r2SCAN+rVV10 gives NiHf2Te2 (No. 139) a maximum atomic magnetic moment μ_max of 0.56 μ_B, a volume magnetization μ0M of 0.00 T, a modulus of the electron spin polarization P(EF) of 0.0 % and an energy gain of the FM state over the most stable alternative spin configuration of -5 meV per magnetic atom. DFT (r2SCAN) predicts that Pd3Sb (No. 176) has a magnetization M of 0.00 μB per atom. DFT (r2SCAN) predicts that MoSi2P4 (No. 194) has a heat of formation of -0.36 eV atom⁻¹. DFT (PBE) gives PrSCl (No. 14) a heat of formation of -2.21 eV atom⁻¹. r2SCAN+U+rVV10 gives NaMnO2 (Pnma) a heat of formation of -1.97 eV atom⁻¹. DFT (PBE) predicts that Rb2PoBr6 (No. 225) (compare: elements) has a volume per atom (PBE) of 39.16 Å³/atom and a GGA-PBE formation energy E_form of -1.121 eV atom⁻¹. DFT (PBE) predicts that HfFeP (Pnma) has a volumetric mass density of 10.74 g/cm³, a signed distance to the hull of all other phases (positive above) of -114 meV/atom, an energy of cohesion of 5.97 eV atom⁻¹ and an electronic density of states at the Fermi level N(EF) of 0.81 per eV per atom. DFT (r2SCAN) gives Mn2Ni4InSn (No. 141) a magnetization M of 1.15 μB per atom. hybrid DFT (HSE06) predicts that YWN3 (No. 19) has a computed minimum direct band gap of 1.63 eV. an optimally tuned hybrid (PBE-based) predicts that TlPaF6 (No. 148) has a tuned fraction of short-range exact exchange of 63.9 % and a Wannier function spread (tuning orbital) of 1.82 Å². r2SCAN+U gives NbV3O6 (P21) a maximum atomic magnetic moment μ_max of 1.95 μ_B, a volume magnetization μ0M of 0.00 T and an energy gain of the FM state over the most stable alternative spin configuration of -102 meV per magnetic atom. hybrid DFT (HSE06) predicts that NaIF6 (R-3) has a computed minimum direct band gap of 5.45 eV, a volumetric mass density of 2.78 g/cm³ and a signed distance to the hull of all other phases (positive above) of 28 meV/atom. DFT (r2SCAN) gives ordered SrMg0.5Cd0.5 (No. 225) a magnetization M of 0.00 μB per atom. hybrid DFT (HSE06) gives MnVO3 (P1) a magnetization M of 1.20 μB per atom. r2SCAN+U+rVV10 gives Li2VCl4 (No. 74) a spin polarisation of the current along its most favourable direction of 0.0 %, a maximum altermagnetic spin splitting of 0.00 eV, an average altermagnetic spin splitting of 0.000 eV and an E(lowest non-altermagnetic order) − E(lowest altermagnetic order) of -0.4 meV per magnetic atom. the RPA on formation and cohesion (on PBEsol's orbitals) gives LiVN2 (No. 33) a RPA energy of formation ΔEf of -0.74 eV atom⁻¹ and a cohesive energy E_coh from ACFDT-RPA of 4.77 eV atom⁻¹. r2SCAN+rVV10 gives 6H-lead iodide a volumetric mass density of 6.02 g/cm³, a signed distance to the hull of all other phases (positive above) of -732 meV/atom and an energy of cohesion of 2.74 eV atom⁻¹. As measured, PbI2 (P-3m1) has a cohesive energy of 2.02 eV per atom (heats of formation). As measured, PbI2 (hexagonal, P-3m1) has a density of 6160 kg/m³ (298 K). DFT (PBE) predicts that Nd2MgTe4 (Fd-3m) has a volumetric mass density of 5.15 g/cm³ and a signed distance to the hull of all other phases (positive above) of 52 meV/atom. DFT (PBE) gives Ce3NbP5 (No. 193) an atomic volume of 19.5 Å³/atom. DFT (PBEsol) predicts that orthorhombic TiNiSi (No. 62) has a volumetric mass density of 5.83 g/cm³ and an electronic density of states at the Fermi level N(EF) of 0.14 per eV per atom. hybrid DFT (HSE06) gives Pb3Te2Br2 (R-3m) a computed minimum direct band gap of 1.74 eV. DFT (r2SCAN) gives ReSbO6 (No. 148) a heat of formation of -1.50 eV atom⁻¹. r2SCAN+rVV10 gives Bi2Ge2Se5 (No. 164) a heat of formation of -0.31 eV atom⁻¹. r2SCAN+D4 gives PBr4Cl (P-43m) an atomic volume of 34.0 Å³/atom.